Pd3NiTiZr2As4 (space group Pm); r2SCAN meta-GGA; plasma frequency: 0.83 eV; rms Fermi velocity: 1.86 ×10⁵ m/s; resistivity times mean free path: 143 ×10⁻¹⁶ Ω m²; lowest plasma frequency: 0.52 eV; highest plasma frequency: 1.05 eV; resistivity times mean free path along best axis: 85.5 ×10⁻¹⁶ Ω m²
InZn10Ca (space group Pmmm); r2SCAN meta-GGA; plasma frequency: 6.37 eV; rms Fermi velocity: 9.51 ×10⁵ m/s; resistivity times mean free path: 12.4 ×10⁻¹⁶ Ω m²; lowest plasma frequency: 5.82 eV; highest plasma frequency: 6.81 eV; resistivity times mean free path along best axis: 11.2 ×10⁻¹⁶ Ω m²
Pt2Pd7Fe2 (space group P-1); r2SCAN meta-GGA; plasma frequency: 4.31 eV; rms Fermi velocity: 4.12 ×10⁵ m/s; resistivity times mean free path: 14.5 ×10⁻¹⁶ Ω m²; lowest plasma frequency: 4.15 eV; highest plasma frequency: 4.54 eV; resistivity times mean free path along best axis: 13.3 ×10⁻¹⁶ Ω m²
GaHf4AsN2 (space group P-6m2); r2SCAN meta-GGA; plasma frequency: 3.60 eV; rms Fermi velocity: 4.82 ×10⁵ m/s; resistivity times mean free path: 19.3 ×10⁻¹⁶ Ω m²; lowest plasma frequency: 2.47 eV; highest plasma frequency: 4.04 eV; resistivity times mean free path along best axis: 15.6 ×10⁻¹⁶ Ω m²
RhNi2ScB (space group P4/mmm); r2SCAN meta-GGA; plasma frequency: 3.64 eV; rms Fermi velocity: 3.13 ×10⁵ m/s; resistivity times mean free path: 12.6 ×10⁻¹⁶ Ω m²; lowest plasma frequency: 3.57 eV; highest plasma frequency: 3.76 eV; resistivity times mean free path along best axis: 12.3 ×10⁻¹⁶ Ω m²
Au2CoLa5N (space group Cmc21); r2SCAN meta-GGA; plasma frequency: 1.63 eV; rms Fermi velocity: 2.09 ×10⁵ m/s; resistivity times mean free path: 43.1 ×10⁻¹⁶ Ω m²; lowest plasma frequency: 1.24 eV; highest plasma frequency: 1.80 eV; resistivity times mean free path along best axis: 35.9 ×10⁻¹⁶ Ω m²
Ca3Rh4Ge4 (space group Immm); r2SCAN meta-GGA; plasma frequency: 3.49 eV; rms Fermi velocity: 4.67 ×10⁵ m/s; resistivity times mean free path: 20.3 ×10⁻¹⁶ Ω m²; lowest plasma frequency: 2.62 eV; highest plasma frequency: 4.51 eV; resistivity times mean free path along best axis: 13.3 ×10⁻¹⁶ Ω m²
TaZr2Hf3N6 (space group C2/m); r2SCAN meta-GGA; plasma frequency: 6.95 eV; rms Fermi velocity: 8.18 ×10⁵ m/s; resistivity times mean free path: 8.83 ×10⁻¹⁶ Ω m²; lowest plasma frequency: 6.32 eV; highest plasma frequency: 7.30 eV; resistivity times mean free path along best axis: 8.07 ×10⁻¹⁶ Ω m²
Ga3Ta2 (space group C2/m); r2SCAN meta-GGA; plasma frequency: 4.27 eV; rms Fermi velocity: 5.52 ×10⁵ m/s; resistivity times mean free path: 15.8 ×10⁻¹⁶ Ω m²; lowest plasma frequency: 3.44 eV; highest plasma frequency: 4.77 eV; resistivity times mean free path along best axis: 12.7 ×10⁻¹⁶ Ω m²
L12 lanthanum tristannide (space group Pm-3m); r2SCAN meta-GGA; plasma frequency: 7.19 eV; rms Fermi velocity: 9.39 ×10⁵ m/s; resistivity times mean free path: 9.71 ×10⁻¹⁶ Ω m²
La7BiBr12 (space group R-3m); r2SCAN+rVV10; plasma frequency: 1.94 eV; rms Fermi velocity: 4.20 ×10⁵ m/s; resistivity times mean free path: 57.6 ×10⁻¹⁶ Ω m²; lowest plasma frequency: 1.91 eV; highest plasma frequency: 1.96 eV; resistivity times mean free path along best axis: 56.4 ×10⁻¹⁶ Ω m²
Ir3Ge4 (space group Pnma); r2SCAN meta-GGA; plasma frequency: 3.15 eV; rms Fermi velocity: 7.04 ×10⁵ m/s; resistivity times mean free path: 35.6 ×10⁻¹⁶ Ω m²; lowest plasma frequency: 1.82 eV; highest plasma frequency: 4.41 eV; resistivity times mean free path along best axis: 18.2 ×10⁻¹⁶ Ω m²
Ni2ScYB2C2 (space group P4mm); r2SCAN meta-GGA; plasma frequency: 3.28 eV; rms Fermi velocity: 5.11 ×10⁵ m/s; resistivity times mean free path: 24.7 ×10⁻¹⁶ Ω m²; lowest plasma frequency: 3.16 eV; highest plasma frequency: 3.50 eV; resistivity times mean free path along best axis: 21.3 ×10⁻¹⁶ Ω m²
IrNiSrSi2 (space group I-4m2); r2SCAN meta-GGA; plasma frequency: 4.30 eV; rms Fermi velocity: 5.08 ×10⁵ m/s; resistivity times mean free path: 14.6 ×10⁻¹⁶ Ω m²; lowest plasma frequency: 4.09 eV; highest plasma frequency: 4.40 eV; resistivity times mean free path along best axis: 13.3 ×10⁻¹⁶ Ω m²
Sn2Hf2Sc (space group P4/mbm); r2SCAN meta-GGA; plasma frequency: 2.60 eV; rms Fermi velocity: 2.87 ×10⁵ m/s; resistivity times mean free path: 22.3 ×10⁻¹⁶ Ω m²; lowest plasma frequency: 2.35 eV; highest plasma frequency: 3.04 eV; resistivity times mean free path along best axis: 16.2 ×10⁻¹⁶ Ω m²
La3Ni2Sn3 (space group Cmcm); r2SCAN meta-GGA; plasma frequency: 2.29 eV; rms Fermi velocity: 3.55 ×10⁵ m/s; resistivity times mean free path: 35.2 ×10⁻¹⁶ Ω m²; lowest plasma frequency: 1.89 eV; highest plasma frequency: 2.74 eV; resistivity times mean free path along best axis: 25.4 ×10⁻¹⁶ Ω m²
Hf3Se (space group I-4); r2SCAN meta-GGA; plasma frequency: 1.77 eV; rms Fermi velocity: 1.96 ×10⁵ m/s; resistivity times mean free path: 33.0 ×10⁻¹⁶ Ω m²; lowest plasma frequency: 1.61 eV; highest plasma frequency: 1.84 eV; resistivity times mean free path along best axis: 30.3 ×10⁻¹⁶ Ω m²
In4Rh2EuCa (space group Amm2); r2SCAN meta-GGA; plasma frequency: 3.64 eV; rms Fermi velocity: 4.49 ×10⁵ m/s; resistivity times mean free path: 17.8 ×10⁻¹⁶ Ω m²; lowest plasma frequency: 2.88 eV; highest plasma frequency: 4.31 eV; resistivity times mean free path along best axis: 11.9 ×10⁻¹⁶ Ω m²
Y2Pt3InAl4 (space group P-4m2); r2SCAN meta-GGA; plasma frequency: 4.77 eV; rms Fermi velocity: 5.62 ×10⁵ m/s; resistivity times mean free path: 13.3 ×10⁻¹⁶ Ω m²; lowest plasma frequency: 2.92 eV; highest plasma frequency: 5.46 eV; resistivity times mean free path along best axis: 10.2 ×10⁻¹⁶ Ω m²
Rh2Sr3 (space group Cmmm); r2SCAN meta-GGA; plasma frequency: 2.61 eV; rms Fermi velocity: 3.69 ×10⁵ m/s; resistivity times mean free path: 28.7 ×10⁻¹⁶ Ω m²; lowest plasma frequency: 2.36 eV; highest plasma frequency: 3.02 eV; resistivity times mean free path along best axis: 20.6 ×10⁻¹⁶ Ω m²
Pd4AgAu4 (space group I4/mmm); r2SCAN meta-GGA; plasma frequency: 5.82 eV; rms Fermi velocity: 6.88 ×10⁵ m/s; resistivity times mean free path: 11.4 ×10⁻¹⁶ Ω m²; lowest plasma frequency: 5.75 eV; highest plasma frequency: 5.86 eV; resistivity times mean free path along best axis: 11.4 ×10⁻¹⁶ Ω m²
Rh3MnSr2As4 (space group P-4m2); r2SCAN meta-GGA; plasma frequency: 2.93 eV; rms Fermi velocity: 3.39 ×10⁵ m/s; resistivity times mean free path: 21.9 ×10⁻¹⁶ Ω m²; lowest plasma frequency: 1.58 eV; highest plasma frequency: 3.41 eV; resistivity times mean free path along best axis: 16.5 ×10⁻¹⁶ Ω m²
Ir5Nb4Ti (space group P4/mmm); r2SCAN meta-GGA; plasma frequency: 6.28 eV; rms Fermi velocity: 5.79 ×10⁵ m/s; resistivity times mean free path: 7.87 ×10⁻¹⁶ Ω m²; lowest plasma frequency: 5.26 eV; highest plasma frequency: 6.73 eV; resistivity times mean free path along best axis: 6.86 ×10⁻¹⁶ Ω m²
Co3Mn (space group I4/mmm); r2SCAN meta-GGA; plasma frequency: 5.05 eV; rms Fermi velocity: 3.80 ×10⁵ m/s; resistivity times mean free path: 10.4 ×10⁻¹⁶ Ω m²; lowest plasma frequency: 4.75 eV; highest plasma frequency: 5.20 eV; resistivity times mean free path along best axis: 9.43 ×10⁻¹⁶ Ω m²
Ni4Co15V (space group P4/mmm); r2SCAN meta-GGA; plasma frequency: 4.46 eV; rms Fermi velocity: 3.06 ×10⁵ m/s; resistivity times mean free path: 9.85 ×10⁻¹⁶ Ω m²; lowest plasma frequency: 3.44 eV; highest plasma frequency: 4.89 eV; resistivity times mean free path along best axis: 8.28 ×10⁻¹⁶ Ω m²
Pd4Se (space group Fdd2); r2SCAN meta-GGA; plasma frequency: 2.62 eV; rms Fermi velocity: 2.99 ×10⁵ m/s; resistivity times mean free path: 24.0 ×10⁻¹⁶ Ω m²; lowest plasma frequency: 1.94 eV; highest plasma frequency: 3.03 eV; resistivity times mean free path along best axis: 19.6 ×10⁻¹⁶ Ω m²
IrNi4Sc (space group F-43m); r2SCAN meta-GGA; plasma frequency: 2.99 eV; rms Fermi velocity: 1.95 ×10⁵ m/s; resistivity times mean free path: 12.8 ×10⁻¹⁶ Ω m²; spin polarisation of current: -5 %
Zn2PtSr3 (space group Pnma); r2SCAN meta-GGA; plasma frequency: 2.14 eV; rms Fermi velocity: 2.90 ×10⁵ m/s; resistivity times mean free path: 34.0 ×10⁻¹⁶ Ω m²; lowest plasma frequency: 1.66 eV; highest plasma frequency: 2.82 eV; resistivity times mean free path along best axis: 22.1 ×10⁻¹⁶ Ω m²
Ru5MnHf6 (space group Immm); r2SCAN meta-GGA; plasma frequency: 4.25 eV; rms Fermi velocity: 7.35 ×10⁵ m/s; resistivity times mean free path: 21.3 ×10⁻¹⁶ Ω m²; lowest plasma frequency: 4.18 eV; highest plasma frequency: 4.33 eV; resistivity times mean free path along best axis: 20.4 ×10⁻¹⁶ Ω m²
Zn4Pt2La (space group P42/mnm); r2SCAN meta-GGA; plasma frequency: 4.60 eV; rms Fermi velocity: 5.92 ×10⁵ m/s; resistivity times mean free path: 14.8 ×10⁻¹⁶ Ω m²; lowest plasma frequency: 4.23 eV; highest plasma frequency: 5.26 eV; resistivity times mean free path along best axis: 11.8 ×10⁻¹⁶ Ω m²
CeNiGe2 (space group Cmcm); r2SCAN meta-GGA; plasma frequency: 2.90 eV; rms Fermi velocity: 2.91 ×10⁵ m/s; resistivity times mean free path: 19.0 ×10⁻¹⁶ Ω m²; lowest plasma frequency: 2.74 eV; highest plasma frequency: 3.00 eV; resistivity times mean free path along best axis: 17.8 ×10⁻¹⁶ Ω m²
Ga6HfMg (space group P4/mmm); r2SCAN meta-GGA; plasma frequency: 6.13 eV; rms Fermi velocity: 8.42 ×10⁵ m/s; resistivity times mean free path: 12.0 ×10⁻¹⁶ Ω m²; lowest plasma frequency: 6.03 eV; highest plasma frequency: 6.33 eV; resistivity times mean free path along best axis: 11.4 ×10⁻¹⁶ Ω m²